We ran DFT (PBEsol) on a two-dimensional (2D) nanosheet of molybdic anhydride (both in-plane lattice constants changed by +3%) and found that its electron affinity χ is 6.61 eV.
When a two-dimensional (2D) nanosheet of zirconium(IV) selenide is calculated with DFT (PBEsol), the electron affinity χ is 5.20 eV.
When a two-dimensional (2D) nanosheet of arsenious sulfide (-2% in-plane uniaxial strain perpendicular to the shortest lattice vector) is calculated with PBE+D4, the electron affinity χ is 3.71 eV.
When a two-dimensional (2D) nanosheet of Hf2Pt2Se3S5 (both in-plane lattice constants changed by +0.75%) is calculated with DFT (PBEsol), the electron affinity χ is 4.76 eV.
When a two-dimensional (2D) nanosheet of BiSbSeTe2 is calculated with DFT-LDA, the electron affinity χ is 4.69 eV.
When a two-dimensional (2D) nanosheet of germanium carbide is calculated with HSEsol, the electron affinity χ is 2.51 eV.
When a sheet of P is calculated with DFT (PBEsol), the electron affinity χ is 4.25 eV.
We ran r2SCAN+rVV10 on a two-dimensional (2D) nanosheet of Sn3GeTe4 (remark: doubtful) and found that its electron affinity χ is 3.82 eV.
We ran DFT (PBE) on a two-dimensional (2D) nanosheet of In2SeS (remark: doubtful) and found that its electron affinity χ is 4.59 eV.
We ran DFT (PBE) on a two-dimensional (2D) nanosheet of moly disulfide and found that its electron affinity χ is 4.27 eV.
When a two-dimensional (2D) nanosheet of cadmium diiodide is calculated with WC, the electron affinity χ is 4.01 eV.
When a two-dimensional (2D) nanosheet of SnSb2Te4 (both in-plane lattice constants changed by +0.75%) is calculated with r2SCAN meta-GGA, the electron affinity χ is 4.33 eV.
When a two-dimensional (2D) nanosheet of Bi4Te3Se3 is calculated with HSE06@PBE, the electron affinity χ is 4.60 eV.
We ran r2SCANh on a two-dimensional (2D) nanosheet of Ti2Se3S3 (with the lattice vectors of Hf2Se3S3) (remark: doubtful: the step to a band edge, which was taken from another method's bands, may not hold here) and found that its electron affinity χ is 4.75 eV.
When a two-dimensional (2D) nanosheet of indium(II) selenide is calculated with HSE06 hybrid DFT, the electron affinity χ is 3.93 eV.
When a two-dimensional (2D) nanosheet of GaSBr (both in-plane lattice constants changed by -0.5%) is calculated with DFT (PBEsol), the electron affinity χ is 4.85 eV.
We ran DFT (PBEsol) on a two-dimensional (2D) nanosheet of copper bismuth chloride CuBiCl4 and found that its electron affinity χ is 4.23 eV.
When a two-dimensional (2D) nanosheet of MoSeTe is calculated with DFT (PBEsol) (remark: doubtful), the electron affinity χ is 4.15 eV.
We ran DFT (PBE) on a sheet of ZrSnS4 (-1% biaxial strain in its plane) and found that its electron affinity χ is 6.28 eV.
When a two-dimensional (2D) nanosheet of niobium tungsten rhenium sulfide NbWReS6 (both in-plane lattice constants changed by +1.2%) is calculated with DFT-LDA, the electron affinity χ is 4.67 eV.
When a two-dimensional (2D) nanosheet of cadmium(II) selenide is calculated with DFT (PBEsol), the electron affinity χ is 4.69 eV.
When a two-dimensional (2D) nanosheet of Zr2Se3S (both in-plane lattice constants changed by +3%) is calculated with DFT (PBE) (remark: doubtful), the electron affinity χ is 5.12 eV.
We ran DFT (PBEsol) on a two-dimensional (2D) nanosheet of germanium monophosphide and found that its electron affinity χ is 4.16 eV.
When a two-dimensional (2D) nanosheet of arsenous iodide is calculated with DFT (PBEsol), the electron affinity χ is 3.90 eV.